Computed values

compound	case	theory	remark	total energy minus that of the AbbA BccB stacking sequence [meV per unit cell]	interlayer spacing d (between the facing atomic planes) [angstrom]
bilayer of GaSe-type GaInSe2 (Se-Ga-In-Se from the bottom) in AbbA CaaC stacking	anion positions in capital letters, lowest atomic plane first	rev-vdW-DF2	not checked against measurements; sensitive to the choice of valence shells	4.41	3.122